Calculated properties

Crystal	Space group	Method	Remark	Result
AlVNb	Imma	r²SCAN	-	density of states within about 0.4 eV of the Fermi level 0.826 states/eV per atom
Hf3S	R-3c	PBEsol	without LO-TO splitting	highest zone-center phonon 427 cm⁻¹